formula, space group, case, theory, remark, result
wurtzite GaN, P63mc, "P on N's site, neutral", hybrid DFT (HSE06), -, on-site force constant of P (softest direction) 21.9 eV/Å²; on-site force constant of P (intermediate direction) 21.9 eV/Å²; on-site force constant of P (stiffest direction) 22.4 eV/Å²
C, Fd-3m, "Li on C's site, charge +1, 2 unpaired electrons, Li relaxed off the site, no free-carrier scattering, 1e20 defects/cm³", PBEsol (partly with r2SCAN force constants) + T-matrix and Boltzmann transport, "the same calculation in r2SCAN missed its lab check on dopants that give free carriers; leaves out scattering by the defect's spin or reorientation; from a small supercell, whose images affect the defect strongly; rough, as a distortion around the defect is nearly unstable", lattice thermal conductivity at 300 K (with only the defect's mass change) 1990 W/(m K); lattice thermal conductivity at 300 K (with only the defect's force-constant change) 595 W/(m K)
bare (100) face of TiN, -, "reaction MoF6 → MoF5* + F* at a full inhibitor layer of butylphosphonic acid (bound by BuPO3H2 → PC4H10O3* + ½ H2; 5.6 per nm²), 1.78 nm² surface unit cell", r2SCAN+rVV10, "not checked against measurements; from a constrained structure, not a true saddle; its electronic state is in doubt", "transition-state energy (relative to the separated reactants) 4.90 eV; shift of the transition-state energy by the inhibitor (inhibited less uninhibited surface, each at its best site) 9.47 eV"
amorphous In-Ga-Zn-O (In:Ga:Zn = 2:1:2), -, "In atom (bonded to 6 O; 3.63 Å from the defect) at interstitial H (charge -1; as H on metal; nearest metals Ga at 1.6 Å, Ga at 2.1 Å, Zn at 2.9 Å, Ga at 3.2 Å and Ga at 3.2 Å)", HSE06 on r2SCAN geometries, "such values missed their lab check, which had only other elements; a learned potential made the glass; usually not the lowest form at this charge", quadrupole coupling C_Q of ¹¹⁵In -115 MHz
otherwise H-terminated Si(001)-(2×1), -, "reaction GeCl4(g) → GeCl3* + Cl* (dissociative adsorption) at neighbouring atoms of two dimers in one row (bare Ge and bare Ge), surface cell area 2.36 nm²", r2SCAN+rVV10, -, zero-point correction to the activation barrier (from the adsorbed state) -0.01 eV; zero-point correction to the transition-state energy (relative to the separated reactants) 0.00 eV; zero-point correction to the adsorption energy before reaction 0.01 eV; zero-point correction to the reaction energy (from the separated reactants to the product) 0.02 eV
supported Ag_4 cluster on hydroxylated α-Al2O3(0001) at a bridging-OH density of 15.3 nm⁻², -, "adsorption only, no surface reaction", r2SCAN+rVV10, this method missed its lab check; the flat form isn't level, energy of the heaped or upright form less the flat-lying form -0.10 eV
an isolated pair of neutral F and Ne atoms, -, "lowest electronic state found, relative to the separate atoms", scalar-relativistic ωB97M-V, not checked against measurements, interaction energy (1.3 Å apart) 5.922 eV; interaction energy (1.4 Å apart) 3.651 eV; interaction energy (1.5 Å apart) 2.246 eV; interaction energy (1.6 Å apart) 1.377 eV; interaction energy (1.8 Å apart) 0.507 eV; interaction energy (2 Å apart) 0.175 eV
rhodium aluminide (RhAl), Pm-3m, "Ta substituting for Al at the (110) antiphase boundary, shift vector 1/2[1-11], laterally offset from the ideal fault structure", RPBE on r2SCAN geometries, not checked against measurements, "segregation energy (on the site nearest the fault plane, negative if bound) -0.829 eV"